First-principles data

formula & symmetry & system & functional & remark & result \\
\hline
bare (0001)-oriented cobalt surface & - & ordered monolayer of the carboxylic acid C11H5F17O2 (R-COOH → RCOO* + ½ H2, R = 1H,1H,2H,2H-perfluorodecyl), 2.72 molecules per nm², 1 per cell & BEEF-vdW on rev-vdW-DF2 geometries & not checked against measurements; uncertain by about 0.2 μB & m_spin(coated FM slab) − m_spin(uncoated FM slab) 0.1 μB per molecule \\
Si(001)-(2×1):H surface with SB steps of the rebonded type, bare only at the reaction site & - & reaction Cl* + H* → HCl(g) (recombinative desorption) at two neighbouring rebonded atoms at a step's foot (Si-Cl and Ge-H), 4.73 nm² cell & HSE06-D3(BJ)//r²SCAN+rVV10 & not checked against measurements & ΔE to the non-interacting products (reaction energy) 2.86 eV \\
clean (010) face of orthorhombic NiSi (Pnma, shortest axis b) & - & Cr atom (bonded to 6 C) of intact adsorbed Cr(CO)6, coverage 0.89 per nm² & r²SCAN+rVV10 & the thin slab distorts; the surface is metastable, as it has a lower form; at best metastable, as a reacted form is lower & distance from Cr to its nearest bonded C neighbour 1.87 Å; largest bond length d(Cr–C) 2.10 Å; vertical position with respect to the top non-H surface atom prior to adsorption 3.0 Å \\
hydroxylated bixbyite Y2O3(111), with 3.1 bridging OH per nm² & - & surface Y atom (bonded to 5 O, and to Cl of the adsorbate; 1.2 Å below the adsorbate-free surface's top heavy atom) beside reacted HfCl4 (split into Cl3Hf (on O and Y) and Cl (on Y)), coverage 0.52 per nm² & r²SCAN on r²SCAN+rVV10 geometries & other products may be lower & net Bader charge of the yttrium atom in the ground state 2.16 e; Bader charge on core-ionised Y, counting the hole's positive charge 2.46 e \\
ordered Hf0.5Zr0.5O2 & #7 & N_O–Mg_Hf center, polar orthorhombic phase, Hf and Zr in alternate (001) planes, charge -1, at a 3-fold site of O, C1 symmetry, local vibrational mode: the only one, mainly a stretch of O-N & PBEsol at r²SCAN's lattice & its lab check passed, but had no case like this; may lie within the host's longitudinal optical band & mode frequency (harmonic) 836 cm⁻¹ \\
titanium aluminum carbide (Ti2AlC) & #194 & MAX-phase structure, in shear on (0001) along [2-1-10], other stresses relaxed & DFT (PBEsol) & - & Cauchy shear stress at 15.8% shear strain 10.5 GPa; Cauchy shear stress at 17.5% shear strain 9.69 GPa \\
tantalum aluminum carbide (Ta2AlC) & #194 & interstitial N diffusion, in the fastest direction, within the (001) plane, under 1 bar of N2, as if the solution stayed dilute and no compound formed & r²SCAN+rVV10 + harmonic transition-state theory on rescaled r²SCAN geometries and vibrations & not checked against measurements; one saddle of the network is mostly a move of host atoms, with an assumed prefactor; beyond the dilute limit, so only a formal value & log10 permeability in atoms/(m·s) at 100 °C 3.5; log10 permeability in atoms/(m·s) at 400 °C 9.9; log10 permeability in atoms/(m·s) at 800 °C 12.9 \\
otherwise H-covered Ge(111) & - & reaction Cl* + H* → HCl(g) (recombinative desorption) at two neighbouring top atoms (Ge-Cl and Sn-H), 1.25 nm² cell & RPBE//r²SCAN+rVV10 & not checked against measurements; its electronic state is in doubt & ΔE(ads. products), pre-desorption reaction energy 1.15 eV; desorption energy E_des (gaseous product) 0.06 eV \\
Au & Fm-3m & Re on Au's site at the 1/2⟨110⟩ 60° dislocation, Burgers vector 1/2⟨110⟩, line along ⟨110⟩, glide plane (111), one defect per 8.7 Å of line & DFT (PBEsol) & - & dNN(Re) in the bulk 2.84 Å; q_Löwdin(Re), bulk -0.26 e \\
a 6-layer stack of MoS2 in AbA BcB CaC AbA CaC AbA stacking & - & sites lettered from the bottom, anions in capitals & HSE06 on r²SCAN+rVV10 geometries & not checked against measurements & layer-resolved CBM weight (layer 5, numbered bottom to top) 0.00 %; layer-resolved CBM weight (layer 6, numbered bottom to top) 0.00 % \\
bare (111)-oriented nickel surface & - & ordered monolayer of the carboxylic acid C12H25NO2 (R-COOH → RCOO* + ½ H2, R = 11-aminoundecyl), 4.81 molecules per nm², 1 per cell & rev-vdW-DF2 & this kind of calculation missed its lab check; such tilts were far too large & polar angle of the tail axis measured from the substrate normal 33 degrees \\
surface obtained by adding 1.3 F atoms per nm² to bare Mo(100) & - & recoil ejection of MoF from the surface, kick along the outward normal to the group MoF as a whole with ligands that it shared with its neighbours, which has 9 Mo-Mo and 1 F-Mo bonds to the surface and whose Mo lies 1.69 Å below the highest atom, 0.79 nm² cell at 0 K, one trajectory after a recoil of 7.926 eV & r²SCAN molecular dynamics & - & vertical displacement of MoF at 15.34 fs 0.54 Å; vertical displacement of MoF at 31.83 fs 1.05 Å; vertical displacement of MoF at 50.34 fs 1.54 Å; vertical displacement of MoF at 73.02 fs 2.06 Å; vertical displacement of MoF at 99.17 fs 2.56 Å; vertical displacement of MoF at 127.81 fs 3.01 Å \\
the reaction Ru(cyclo[C(CH2CH3)CCHCHCH])(dmpd)* → Ru(dmpd)* + cyclo[C(CH2CH3)CCHCHCH]* on Ru(10-15) & - & dmpd: 2,4-dimethylpentadienyl & harmonic transition-state theory on r²SCAN+rVV10//rev-vdW-DF2 & the same calculation in rev-vdW-DF2 missed its lab check on barriers; an adsorbate's ring lies on the surface, and has nearly left its metal & base-10 logarithm of the forward reaction rate constant in s⁻¹ at 200 °C 1.9; base-10 logarithm of the forward reaction rate constant in s⁻¹ at 300 °C 3.9; base-10 logarithm of the forward reaction rate constant in s⁻¹ at 400 °C 5.4 \\
Si on C's site near the interface of nitrided SiO2 on the polar faces of 4H-SiC & - & 3.1 Å into the 4H-SiC from interface 2, the C face, (000-1), of 4H-SiC against nitrided SiO2, at a site bonded to 4 Si & hybrid DFT (HSE06) & one site in one model; a broken-symmetry spin state & total spin moment in charge state +2 0.00 μ_B; closest-neighbor bond length of the Si atom, to C, charge state +2 1.964 Å; atomic charge of Si in the intrinsic atomic orbital basis, charge state +2 0.17 e; Hirshfeld spin moment of the C atom carrying the most spin, charge state +2 -0.42 μ_B \\
wurtzite ZnS with Ca on 25% of the cation sites & - & stress-free, one quasi-random Zn36Ca12S48 cell, single domain & DFT (r2SCAN) & not checked against measurements & stiffness coefficient C11 71 GPa; stiffness coefficient C12 36 GPa; stiffness coefficient C13 37 GPa; stiffness coefficient C33 74 GPa; stiffness coefficient C44 19 GPa \\
Hf(NMe2)4 adsorbed on hydroxylated monoclinic ZrO2(001), with 7.5 bridging OH per nm² & - & coverage 0.93 per nm², intact & r²SCAN+rVV10 & at best metastable, as a reacted form is lower in r2SCAN+rVV10 & net charge of the adsorbed species by Bader partitioning 0.11 e; E_vac(after adsorption) − E_vac(before adsorption) -0.52 eV \\
amorphous In-Ga-Zn oxide (In:Ga:Zn = 1:1:2) & - & H atom (neighbours Zn at 1.63 Å (which has 3 O), Zn at 1.82 Å (3 O); nearest O at 2.77 and 2.79 Å) at an O vacancy holding one H (charge 0; as H on metal; the missing O was bonded to 1 In and 2 Zn; nearest metals Zn at 1.7 Å, Zn at 2.0 Å, In at 2.3 Å, Zn at 3.0 Å and Zn at 3.1 Å) & LAK on r²SCAN geometries & not checked against measurements; a learned potential made the glass; this form is never the stable one in HSE06 & A_iso(¹H) 37.7 MHz; weakest principal hyperfine coupling to the hydrogen-1 nucleus 35.1 MHz; ¹H HFCC (intermediate-magnitude principal component) 35.8 MHz; ¹H A-tensor principal value (largest by absolute value) 42.3 MHz \\
W & #223 & B bound to a monovacancy, the lowest of the inequivalent W sites, vacancies in equilibrium, under 1 bar each of B2H6 and H2, if no compound forms & PBEsol on rescaled r²SCAN geometries & not checked against measurements & log₁₀ ceq (dissolved B atoms per host atom, T = 100 °C) -23.5; log₁₀ ceq (dissolved B atoms per host atom, T = 400 °C) -10.3; log₁₀ ceq (dissolved B atoms per host atom, T = 800 °C) -4.0 \\
gas-phase ligand exchange Pt(CH3)2(cod) + Al(N(CH3)2)3 → Pt(N(CH3)2)(CH3)(cod) + Al(N(CH3)2)2(CH3) & - & cod: 1,5-cyclooctadiene & ωB97X-D3(BJ) & - & distance between the newly bonded Pt and N atoms in the first product 2.00 Å; MBO(Pt–N) for the new bond in the first product 0.74; q_Pt (Hirshfeld, product 1) 0.41 e; d(Al–C) of the new bond in the second product 1.95 Å; Al-C Mayer BO (bond formed, product 2) 1.10; net charge on Al in the second product from Hirshfeld population analysis 0.57 e \\
bixbyite In2O3 & #206 & point defect Ag_In, charge -1, spin 1/2, on the In site with 6 O at a mean 2.19 Å, about C2 symmetry, nucleus: In with 6 O at 2.14 to 2.24 Å, 3.77 Å from the atom with the most spin, mean of 2 alike & hybrid DFT (HSE06) & the isotropic part lacks core polarization & principal ¹¹⁵In hyperfine coupling constant of smallest magnitude -14.1 MHz; indium-115 hyperfine tensor eigenvalue with the second-largest absolute value -18.5 MHz; ¹¹⁵In HFC tensor principal value of greatest magnitude -18.8 MHz \\
transition structure for gas-phase silyl-group transfer between ZnCl2 and Si2Cl6 to form Zn(SiCl3)Cl and SiCl4 & - & singlet path & ωB97X-D3(BJ) & - & Mayer bond order for the additional inter-reactant Zn-Si bond 0.21; sum of Hirshfeld charges on the atoms of the first reactant 0.02 e \\
non-crystalline Ga-Zn oxide of metal composition Ga:Zn = 1:1 & - & Zn atom (with a share of the trapped electrons; neighbours O at 1.90 and 2.01 Å; nearest metal Zn at 2.38 Å; 1.88 Å from the defect) at an O vacancy (charge 0; the missing O was bonded to 4 Zn; nearest metals Zn at 1.8 Å, Zn at 1.8 Å, Zn at 1.9 Å, Zn at 3.0 Å and Ga at 3.3 Å) & DFT (r2SCAN) & a learned potential made the glass & s-electron gain inside the atomic sphere vs. the same atom with no defect 0.10 \\
hydroxylated α-cristobalite SiO2(101) (single silanols, 4.9 OH/nm²) & - & band of the symmetric C-H stretch of CH3 bonded to C (one mode per cell) at the reacting site before the step O-Ru(EtCp)* + N2H4 → O-Ru(NHNH2)* + EtCpH (earlier: Ru(EtCp)(dmpd) binds at O-H and loses dmpd as Hdmpd; dmpd = 2,4-dimethylpentadienyl), 1.6 nm² cell & DFT (PBEsol) & another conformer than in r2SCAN+rVV10 & mean length of the bonds involved in the stretch 1.103 Å \\
hexagonal La2O3 & - & point defect Ni_La, charge 0, spin 3/2, about C3v symmetry & hybrid DFT (HSE06) & - & total spin-up minus spin-down population of the La atoms 0.02 electrons; total spin-up minus spin-down population of the Ni atoms 2.08 electrons; total spin-up minus spin-down population of the O atoms 0.90 electrons \\
dissociation of adsorbed CHNH into HCN* and H* on Al-terminated NiAl(100) & - & - & harmonic transition-state theory on RPBE//rev-vdW-DF2 & - & base-10 logarithm of the forward reaction rate constant in s⁻¹ at 200 °C -6.3; base-10 logarithm of the forward reaction rate constant in s⁻¹ at 300 °C -2.7; base-10 logarithm of the forward reaction rate constant in s⁻¹ at 400 °C -0.3; log10 of the reverse rate coefficient in s⁻¹ per surface site at 300 °C, for unit coverages of the reacting species 0.0 \\
diamond cubic Si & Fd-3m & Ga on Si's site next to interstitial Cr, net spin 4 μB at charge +1 and 5 μB at charge 0 & HISS & such values missed their lab check & vertical emission energy for radiative capture of an electron by the defect in charge state +1 0.96 eV; vertical excitation energy from the defect level to the CBM, initial charge state 0 1.11 eV; vertical emission energy for recombination of a valence band hole with the defect in charge state 0 0.31 eV; vertical optical ionization energy, hole to the valence band, initial charge state +1 0.46 eV \\
corundum (Al2O3) & - & point defect Co_Al, charge -1, spin 3/2, about C3 symmetry, nucleus: Al with 6 O at 1.81 to 1.99 Å, 3.18 Å from the atom with the most spin, mean of 3 alike & r²SCAN on HSE06 geometries & the isotropic part lacks core polarization & ²⁷Al Fermi contact coupling A_iso -0.26 MHz; ²⁷Al dipolar hyperfine coupling b (A∥ = a_iso + 2b) 0.58 MHz \\
Ga2O3 in the amorphous state & - & Ga atom (with a share of the trapped electrons; neighbours O at 1.87, 1.89 and 1.96 Å; nearest metal Ga at 2.49 Å; 1.41 Å from the defect) at an O vacancy (charge 0; the missing O was bonded to 2 Ga; nearest metals Ga at 1.4 Å, Ga at 1.6 Å, Ga at 2.7 Å, Ga at 3.6 Å and Ga at 3.6 Å) & LAK ΔSCF on r²SCAN geometries & not checked against measurements; a learned potential made the glass & Ga 2p chemical shift in binding energy, referenced to the average of all Ga sites in the defect-free film -0.10 eV \\
aqueous HF2⁻ cleaving the Si-Si bond of SiF3-SiH2PH2 (phosphorus-doped Si, cluster model) & - & 3 further explicit waters, etchant at 1 mol/L, associative path & ωB97M-V/SMD//B3LYP-D4 & this method missed its lab check; no saddle was found, so a constrained structure stands in for it & ΔG of TS1 for Si-F bond formation at 25 °C with respect to the separate reactants 28.0 kJ mol⁻¹ \\
process AsH2(NiPr2)(g) + e⁻ → AsH2(g) + NiPr2⁺(g, rearranged) + 2e⁻ & - & - & PBE0-D3(BJ)//ωB97X-D3(BJ) & not checked against measurements & thermochemical threshold at 0 K 6.73 eV \\
clean (-111) facet of monoclinic HfO2 & - & reaction WF5* → WF4* + F* (further dissociation; following WF6 → WF5* + F*; the grafted W is bonded to two O of the surface), 1.31 nm² cell & HSE06-D3(BJ)//r²SCAN+rVV10 & not checked against measurements & net energy change on reaction, ΔE -0.82 eV; ΔE_rxn, product at the best site found -1.76 eV \\
threefold-coordinated Si atom (O_3≡Si•) near the interface of SiO2 on Si(001) (model 2) & - & 2.6 Å into the amorphous SiO2 from interface 1, total charge +1, reaction: Si-H → bare Si + H on a nearby anion & DFT (r2SCAN) & one path at one site in one model; the same calculation in HSE06 missed its lab check & ETS relative to neutral passivated site + hole at Si VBM 3.70 eV \\